formula  case  theory  length of the new C-Pd bond in the product [Å]
α-PdCl2(110)  ligand transfer Cl* + Zn(C2H5)2 → C2H5* + ZnCl(C2H5), which hands C2H5 to a top Pd atom (originally bonded to 4 Cl), 1.55 nm² surface cell  r2SCAN+rVV10  2.01